Task: estimate the HSE06 result for RuIn<sub>3</sub> in #136 ((110) plane strained biaxially by +2%, remaining dimensions unchanged).
Answer: calculated band gap 0.6 eV